Calculated properties

We ran PBEsol on interstitial N in a stack of amorphous Ta2O5 between TiN(001) electrodes with 5.2 more O per nm² (0.8 Å from the electrode's outer plane at interface 1, 8.6×10¹³ per cm²) (remark: one site in one model; another form of the defect shifts it differently; only its sign was checked against measurements) and found that its electron barrier shift (positive for an increase in effective work function) is 0.02 eV. We ran PBEsol on N interstitial defect in a-HfO2/a-SiO2 sandwiched by two TiN(001) electrodes with 1.7 excess O/nm² (in the electrode's outer plane at interface 2 (with the amorphous SiO2), 8.6×10¹³ per cm²) (remark: one site in one model; only its sign was checked against measurements) and found that its electron barrier shift (positive for an increase in effective work function) is 0.04 eV.